DFT results

cubic double perovskite MgSr2TeO6 | DFT (r2SCAN) | lattice constant a 7.922 Å | density 5.653 g/cm³ | mean distance to the nearest neighbour 2.104 Å
ScAl3O6 in Cm | DFT-PBE | mean distance from the Sc site to its 4 nearest neighbours 2.003 Å
L1₁-ordered PtCu, uniaxially strained by +1% along [0001] | PET-OMat-S (machine-learned potential) | volume 14.0 Å³/atom
NiCO3 in R-3c, +2% uniaxial strain along [11-20], other dimensions held | LDA+U | net magnetic moment 0.00 μB/atom
Cr2NF2Cl in Pmmm | SevenNet-0 (machine-learned potential) | volume 13.7 Å³/atom
AlBAs2, sheet | HSE06@PBE | calculated band gap 2.19 eV
TiTaRu2 in P4/mmm | DFT-PBEsol | density 12.11 g/cm³ | mean distance to the nearest neighbour 2.659 Å | lattice constant a 3.064 Å | lattice constant c 6.295 Å | mean distance from the Ta site to its 14 nearest neighbours 2.877 Å
HfSSe in P-3m1, ordering with P-3m1 symmetry, 38% of pairs unlike | PBE+D3(BJ) | formation energy -1.51 eV/atom